First-principles data

GGA-PBEsol predicts that P_C (5-fold site) in rhombohedral tetraaluminium tricarbide (1 out of 12) (remark: doubtful) has a cell spin magnetic moment of 0.000 μ_B and a maximum local spin moment of 0.000 μ_B.
LDA predicts that F_O (site 6 of 6) in La3YO6 [Pm] (dopant: F, 8.33%) (remark: doubtful) has a cell spin magnetic moment of 0.000 μ_B and a maximum local spin moment of 0.000 μ_B.
GGA-PBE predicts that neutral V_W in Cu2PtWO6 [R-3] (supercell of 40 atoms) (remark: doubtful: the moment doesn't fit the electron count, so bands are partly filled on this k-mesh) has a cell spin magnetic moment of 2.591 μ_B and a maximum local spin moment of 0.210 μ_B.
LDA predicts that neutral V_Mg in Cd2MgS3 [P3m1] (supercell of 24 atoms) (remark: doubtful: the moment doesn't fit the electron count, so bands are partly filled on this k-mesh) has a cell spin magnetic moment of 1.232 μ_B and a maximum local spin moment of 0.277 μ_B.
PBE+D3(BJ) gives Sb_Te in ordered GaTe0.25Se0.75 [P3m1] (1 out of 4) (remark: doubtful) a cell spin magnetic moment of 0.333 μ_B and a maximum local spin moment of 0.059 μ_B.
GGA-PBEsol gives Al_Cd (site 3 of 6) in ordered CdS0.5Se0.5 [P3m1] (1 out of 18) (remark: doubtful) a cell spin magnetic moment of 0.251 μ_B and a maximum local spin moment of 0.014 μ_B.
r²SCAN predicts that neutral V_Si (site 2 of 4) in ordered Sn0.2Si0.8C [P3m1] (supercell of 30 atoms) (remark: doubtful: the moment doesn't fit the electron count, so bands are partly filled on this k-mesh) has a cell spin magnetic moment of 2.84 μ_B and a maximum local spin moment of 0.234 μ_B.
GGA-PBEsol gives Cd_Al (site 3 of 4) in ordered Sc0.25Ga0.25Al0.5N [Pmm2] (dopant: Cd, 25%) (remark: doubtful) a cell spin magnetic moment of 0.182 μ_B and a maximum local spin moment of 0.039 μ_B.
PBE+D3(BJ) gives Si_N in ordered Ga0.25Al0.75N [P-43m] (1 out of 16) a cell spin magnetic moment of 1 μ_B and a maximum local spin moment of 0.361 μ_B.
HSE gives neutral V_In in ordered Ga0.5In0.5As0.5Sb0.5 [R3m] (supercell of 28 atoms) a cell spin magnetic moment of 3 μ_B and a maximum local spin moment of 0.293 μ_B.
LDA gives neutral V_Cl (next to 1 Cd and 2 Zn) in ordered Zn0.75Cd0.25Cl2 [R-3m] (supercell of 24 atoms) (remark: doubtful: a missing or small moment may come from starting with too little spin, or none) a cell spin magnetic moment of 0.000 μ_B and a maximum local spin moment of 0.000 μ_B.
GGA-PBEsol gives neutral V_Y (site 2 of 2) in ordered YTa0.5Nb0.5O4 [C2] (supercell of 24 atoms) a cell spin magnetic moment of 3 μ_B and a maximum local spin moment of 0.524 μ_B.
LAK gives neutral V_Se (site 3 of 5) in Pb5Sn3Se8 [P2/m] (supercell of 32 atoms) (remark: doubtful) a cell spin magnetic moment of 0.500 μ_B and a maximum local spin moment of 0.049 μ_B.
rev-vdW-DF2 gives Sb_S in ordered InTe0.5Se0.25S0.25 [P3m1] (1 out of 4) (remark: doubtful: the moment doesn't fit the electron count, so bands are partly filled on this k-mesh) a cell spin magnetic moment of 0.554 μ_B and a maximum local spin moment of 0.053 μ_B.
GGA-PBEsol gives neutral V_Al (6-fold site) in ordered In0.5Ga0.5AlO3 [Cm] (supercell of 30 atoms) a cell spin magnetic moment of 2.999 μ_B and a maximum local spin moment of 0.543 μ_B.
r²SCAN predicts that Si_Ga in InGaAlAs3 [P3m1] (1 out of 4) (remark: doubtful) has a cell spin magnetic moment of 0.471 μ_B and a maximum local spin moment of 0.053 μ_B.
rev-vdW-DF2 predicts that Si_Ga (site 3 of 4) in ordered GaSe0.75S0.25 [P3m1] (dopant: Si, 25%) (remark: doubtful) has a cell spin magnetic moment of 0.171 μ_B and a maximum local spin moment of 0.030 μ_B.
PBE+D3(BJ) predicts that neutral V_Bi (site 3 of 4) in Bi2SbTe3 [P3m1] (supercell of 36 atoms) has a cell spin magnetic moment of 0.999 μ_B and a maximum local spin moment of 0.090 μ_B.
LDA gives S substituting for I (next to 2 Cd) in CdMgBr2I2 [Pmm2] (1 in 8) (remark: doubtful: the moment doesn't fit the electron count, so bands are partly filled on this k-mesh) a cell spin magnetic moment of 0.539 μ_B and a maximum local spin moment of 0.502 μ_B.
r2SCAN+rVV10 gives Se substituting for Cl in MnCl2 [C2/m] (1 in 24) a cell spin magnetic moment of 1 μ_B and a maximum local spin moment of 4.449 μ_B.
rVV10 predicts that neutral V_Cr in CrPS4 (chromium phosphorus tetrasulfide) [C2/m] (supercell of 36 atoms) has a cell spin magnetic moment of 12 μ_B and a maximum local spin moment of 2.531 μ_B.
MS2 predicts that B_Si in HfSiO4 (hafnium(IV) silicate) [F-43m] (1 out of 4) has a cell spin magnetic moment of 1 μ_B and a maximum local spin moment of 0.184 μ_B.
GGA-PBE predicts that neutral V_As (site 2 of 7) in In5Al2As7 [Cm] (supercell of 42 atoms) (remark: doubtful: the moment doesn't fit the electron count, so bands are partly filled on this k-mesh) has a cell spin magnetic moment of 0.556 μ_B and a maximum local spin moment of 0.055 μ_B.
LDA gives neutral H_i in graphite (carbon) [P6_3/mmc] (supercell of 36 atoms) (remark: doubtful: the moment doesn't fit the electron count, so bands are partly filled on this k-mesh) a cell spin magnetic moment of 0.688 μ_B and a maximum local spin moment of 0.040 μ_B.
GGA-PBEsol predicts that C_O (site 1 of 3) in BaTiO3 (barium metatitanate) [Pmm2] (8.33% C-doped, under +1.5% (100) epitaxial strain) has a cell spin magnetic moment of 2 μ_B and a maximum local spin moment of 0.690 μ_B.
r²SCAN gives Mn_Li in LiInO2 (lithium indate) [P4/nmm] ((001) biaxial strain ε_∥ = +1.5% (ordered-cell indexing), 25% Mn) (remark: doubtful: the moment doesn't fit the electron count, so bands are partly filled on this k-mesh) a cell spin magnetic moment of 4.962 μ_B and a maximum local spin moment of 4.204 μ_B.
GGA-PBEsol gives V substituting for Ti (site 1 of 2) in HfTi3O8 [P2/m] (1 in 6) (remark: doubtful) a cell spin magnetic moment of 1 μ_B and a maximum local spin moment of 0.926 μ_B.
GGA-PBE gives neutral V_Na in ordered NaCl0.5Br0.5 [R-3m] (supercell of 28 atoms) a cell spin magnetic moment of 0.962 μ_B and a maximum local spin moment of 0.142 μ_B.
GGA-PBE predicts that neutral V_In in ordered In0.5Al0.5N [I-42d] (supercell of 32 atoms) has a cell spin magnetic moment of 1 μ_B and a maximum local spin moment of 0.169 μ_B.
r²SCAN gives neutral Al_P in wurtzite aluminum monophosphide (supercell of 36 atoms) a cell spin magnetic moment of 1.999 μ_B and a maximum local spin moment of 0.183 μ_B.
RPBE gives neutral V_Rb in RbNbO3 (rubidium niobate) [P4mm] (supercell of 30 atoms) (remark: doubtful) a cell spin magnetic moment of 0.001 μ_B and a maximum local spin moment of 0.000 μ_B.
HSE predicts that In_Zn in ZnGaAlO4 [Imma] (1 out of 4) (remark: doubtful) has a cell spin magnetic moment of 0.499 μ_B and a maximum local spin moment of 0.159 μ_B.